Computed values

low-density amorphous InGaZnO4 (5.24 g/cm³), Zn atom (bonded to 4 O; 3.81 Å from the defect) at interstitial H (charge +1; as a hydroxyl; nearest metals Ga at 2.4 Å, Zn at 2.5 Å, Ga at 2.7 Å, Ga at 3.4 Å and Zn at 3.5 Å) by r²SCAN (remark: such values missed their lab check; a learned potential made the glass) -> quadrupole coupling C_Q of ⁶⁷Zn 33.9 MHz, field-gradient asymmetry η 0.60